Task: estimate the r2SCAN on HSE06 geometries result for the silicon–tungsten complex ($\mathrm{Si_{Hf}}$–$\mathrm{W_{Hf}}$) in monoclinic HfO$_{2}$ (charge -2, spin 1, about C1 symmetry, nucleus: Hf with 7 O at 2.07 to 2.22 Å, 3.16 Å from the atom with the most spin) (remark: hardly checked against measurements for such a metal; may be spin-contaminated; the isotropic part lacks core polarization).
Answer: isotropic hyperfine coupling constant of ¹⁷⁷Hf 10.6 MHz and ¹⁷⁷Hf anisotropic hyperfine parameter b (A∥ = a + 2b) 0.14 MHz